First-principles data

* monoclinic HfO2 (space group P21/c), In on Hf's site next to a vacancy of O, charge 0, spin 1/2, on the O site with 3 Hf at a mean 2.08 Å, about C1 symmetry: HSE06 (remark: this charge is never the stable one) combined contribution of all hafnium atoms to the net spin magnetisation 0.26 electrons, combined contribution of all indium atoms to the net spin magnetisation 0.33 electrons, combined contribution of all oxygen atoms to the net spin magnetisation 0.41 electrons
* ordered Hf0.5Zr0.5O2 (space group Pc), Vac_Zr, polar orthorhombic phase, Hf and Zr in alternate (001) planes, charge -1, spin 1/2, about C1 symmetry: r2SCAN on HSE06 geometries (remark: the state is in doubt) combined contribution of all hafnium atoms to the net spin magnetisation 0.00 electrons, combined contribution of all oxygen atoms to the net spin magnetisation 1.00 electrons, combined contribution of all zirconium atoms to the net spin magnetisation 0.01 electrons